Calculated properties

formula & case & method & adsorption energy of H$_2$O calculated with the r²SCAN functional [eV] & adsorption energy of NH$_3$ calculated with the r²SCAN functional [eV] & adsorption energy of H$_2$O relative to that of NH$_3$ at the r²SCAN level [eV] \\
\hline
tetragonal MoSi$_2$ & (110) surface & r2SCAN & -0.66 & -1.06 & 0.398 \\